First-principles data

## CH2C* + O* → CHC* + OH* step on the (110) surface of W
harmonic transition-state theory on rev-vdW-DF2 results
remark: this method missed its lab check on barriers; a lower path, on which other bonds change too, may exist
log10 of the forward reaction rate per site in s⁻¹ at unit coverages and 200 °C: -2.0
log10 of the forward reaction rate per site in s⁻¹ at unit coverages and 300 °C: 0.6
log10 of the forward reaction rate per site in s⁻¹ at unit coverages and 400 °C: 2.5
log10 of the backward rate constant in site⁻¹ s⁻¹ at 300 °C and unit coverages: 2.4

## gas-phase dissociation Mg(O2CH)⁺ → Mg + O2CH⁺ (rearranged)
ωB97M-V//ωB97X-D3(BJ) results
remark: not checked against measurements
E_diss at 0 K: 4.11 eV

## a-Si3N4 slab terminated by NH2 (4.3 nm⁻²) and NH (4.3 nm⁻²), MoCl5 adsorbed on a full inhibitor layer of butylamine (bound by BuNH2 → C4H11N*; 1.7 per nm²), less one molecule per cell,, slab cell with a surface area of 1.16 nm²
transition-state theory on r2SCAN+rVV10 results
remark: not checked against measurements; a better pose may have been missed; one patch of a glass that a learned potential made; the slab has a lower form; with estimated vibrations
Arrhenius E_des for intact molecular desorption at 400 °C: 1.86 eV
log10 of the prefactor of molecular desorption in s⁻¹ at 400 °C: 19.1
log10 of the molecular desorption rate constant in s⁻¹ at 250 °C: 1.2
log10 of the molecular desorption rate constant in s⁻¹ at 400 °C: 5.2
log10 of the molecular desorption rate constant in s⁻¹ at 550 °C: 7.7

## TaSi2-on-TaSi2(10-12) thermal ALD (Si-terminated starting surface, TaF5 pulse then SiH2I2 pulse), doses: 10 Pa for 2 s then 100 Pa for 10 s, with 5 s purges
a mean-field microkinetic model on optB88-vdW//rev-vdW-DF2 (worse than guessing on published processes) results
remark: this model missed its lab check; some by-products' volatility is assumed; self-limited growth; the amount may depend on the film's assumed reach
net Si growth per cycle at 300 °C: 14 atoms/nm²
net Ta growth per cycle at 300 °C: 6.9 atoms/nm²
net Si growth per cycle at 400 °C: 15 atoms/nm²
net Ta growth per cycle at 400 °C: 7.5 atoms/nm²

## P42/nmc tetragonal ZrO2, Zn on 3.12% of cation sites, compensating O vacancies on 1.56% of O sites, polar-phase (111) in-plane lattice, ε_∥ = +2%, this phase in its lowest-energy epitaxial orientation, single quasirandom Zr31ZnO63 supercell
r2SCAN+rVV10 results
remark: the tetragonal cell is distorted, and is tetragonal only on average
theoretical density: 5.920 g cm⁻³
effective infrared-active mode frequency: 243 1/cm

## amorphous In-Ga oxide (In:Ga = 3:1), O atom (of a hydroxyl; neighbours In at 2.21 Å (which has 6 O), In at 2.25 Å (6 O), In at 2.41 Å (7 O); H at 0.973 Å; 0.97 Å from the defect) at interstitial H (charge +1; as a hydroxyl; nearest metals In at 2.7 Å, In at 2.8 Å, In at 2.8 Å, Ga at 3.0 Å and In at 3.2 Å)
LAK with a full core hole on r2SCAN geometries results
remark: such values missed their lab check; a learned potential made the glass; includes a lasting rearrangement of the glass
O K-edge XAS onset shift vs. the same atom in the defect-free structure: 2.00 eV
shift in the center of gravity of the O K-edge absorption relative to the same atom without the defect: 0.70 eV

## gaseous Mo(CO), name: carbonylmolybdenum
ωB97M-V//ωB97X-D3(BJ) results
2S+1 (ground state): 5

## baddeleyite-type HfO2, oxygen self-interstitial (O_{i}), charge -1, spin 1/2, about C1 symmetry, nucleus: O with 2 O at 2.03 to 2.30 Å and 3 Hf at 2.10 to 2.35 Å, part of the defect and with the most spin
r2SCAN on HSE06 geometries results
remark: this charge is never the stable one
¹⁷O quadrupolar coupling constant C_Q: -8.24 MHz
N↑ − N↓ in the atom's Voronoi cell: 0.575 electrons

## gas-phase dissociation MoO(OEt)⁺ → Mo(OEt) + O⁺
ωB97M-V//ωB97X-D3(BJ) results
remark: not checked against measurements
E_diss at 0 K: 12.90 eV

## adsorbed CH3C(CH3)CH3 on Ru(10-15)
rev-vdW-DF2 results
remark: this method missed its lab check
reaction energy of formation from gaseous CH4 and gaseous H2: 1.54 eV

## gas-phase reaction VMe4 → VMe3 + Me
a collision-limit estimate on CCSD(T)//PBE0-D3(BJ) results
remark: not checked against measurements; a large T1 diagnostic
upper bound on log10(k∞/s⁻¹) at 200 °C: -7.4
upper bound on log10(k∞/s⁻¹) at 300 °C: -2.9
upper bound on log10(k∞/s⁻¹) at 400 °C: 0.2

## amorphous SiO2 with 4.1 OH per nm², intact adsorbed HfCp2Me2, coverage 0.69 per nm²
r2SCAN on r2SCAN+rVV10 geometries results
remark: one small patch, and a learned potential made the glass; the surface is metastable, as it has a lower form
adsorbate-induced vacuum level shift relative to the adsorbate-free surface: -0.23 eV